Simulation summary

crystal; system; functional; F_restoring on GeH at t = 12.97 fs [eV/Å]; F_restoring on GeH at t = 25.45 fs [eV/Å]; F_restoring on GeH at t = 39.38 fs [eV/Å]; F_restoring on GeH at t = 55.92 fs [eV/Å]; F_restoring on GeH at t = 76 fs [eV/Å]; F_restoring on GeH at t = 97.51 fs [eV/Å]
hydrogen-terminated germanium (100) in the 2×1 reconstruction (one H at each end of every dimer); recoil ejection of GeH from the surface, COM kick to GeH along the outward normal, E_recoil = 8.04 eV, 3 Ge-Ge bonds to slab, group's Ge at depth 1.45 Å from topmost atom, A_cell = 1.28 nm², T = 0 K, one run; r²SCAN molecular dynamics; 3.21; 3.95; 2.50; 1.32; 0.80; 0.75